r2SCAN+rVV10 gives Cs4Pt(N3)2 in I-42d a ΔEf of -0.20 eV atom⁻¹.
r2SCAN+rVV10 predicts that La2ZnNiS6 in P21/c has a mean atomic volume of 20.4 Å3/atom.
HSE gives ZrOS in Pnma a theoretical electronic band gap of 2.74 eV.
r2SCAN+U+rVV10 predicts that WSeF2 in C2/c has a net magnetic moment μ of 0.00 μ_B/atom.
r2SCAN+rVV10 predicts that ScGe2As4 in P-3m1 has a net magnetic moment μ of 0.00 μ_B/atom.
r2SCAN+rVV10 gives ScNbSe4 in P2 a net magnetic moment μ of 0.00 μ_B/atom.
r²SCAN predicts that NaSrVO4 in Cmcm has a net magnetic moment μ of 0.00 μ_B/atom.
r2SCAN+rVV10 gives CuMgMnPtSe4 in P-1 a maximum local magnetic moment of 4.33 μ_B, a magnetisation μ0M of 0.00 T, an absolute DOS spin polarization at EF of 0.00 % and an energy change from FM to the most stable non-FM ordering of -33 meV per magnetic atom.
r²SCAN gives NaNbO3 (sodium niobate) in I41 a compression modulus of 52 GPa. When NaNbO3 (Pbcm) is measured, the bulk modulus is 157.5 GPa (298 K).
r2SCAN+U gives SrFeSi2O6 in P21/c a net magnetic moment μ of 0.00 μ_B/atom.
HSE predicts that KAl3Si in I4mm has a theoretical electronic band gap of 0.00 eV.
r²SCAN predicts that Sc3Nb2Fe8Zn2 in I-4 has a shear modulus of elasticity of 63 GPa and a Young's modulus of 162 GPa.
HSE gives Cs3CoFe3O8 in P1 a theoretical electronic band gap of 2.73 eV.
diffusion Monte Carlo on cohesion (with LDA's fixed nodes) predicts that MgB3N3Se in P-3 has a diffusion Monte Carlo cohesive energy of 5.96 eV atom⁻¹.
r2SCAN+rVV10 predicts that CdIn2PbAs4 in I-42m has a theoretical electronic band gap of 0.00 eV.
r2SCAN+rVV10 predicts that the (10-12) facet of 1T-molybdenum disulfide (remark: perhaps lowered by a distortion) has a surface formation energy of 0.31 J m-2.